First-principles data

Q: What does r²SCAN give for a pair made of Si incorporated on the Al sublattice and a missing Al atom (Si_Al–v_Al) in cubic aluminum arsenide (charge state -2, Cs symmetry)?
A: The ⟨d(Si–As)⟩ (defect Si, 4 neighbors, 64-site cell, 1 k-point) is 2.404 Å and the total spin magnetic moment is 0 Bohr magnetons.

Q: What does PBEsol at r2SCAN's lattice give for a pair made of Si incorporated on the In sublattice and a missing In atom (Si_In–v_In) in CuAu-type In0.5Ga0.5As (In/Ga ordered on alternating (001) planes (real alloy mostly random), charge state -1, Cs symmetry)?
A: The ⟨d(Si–As)⟩ (defect Si, 4 neighbors, 64-site cell, 1 k-point) is 2.444 Å.